First-principles data

In experiments on CdTe (F-43m), the bulk modulus is 42 GPa (zincblende). Calculations on cadmium telluride (CdTe) with optB86b-vdW yield an incompressibility of 39 GPa. Calculations on half-Heusler HfNiSn with vdW-DF2 yield an incompressibility of 106 GPa.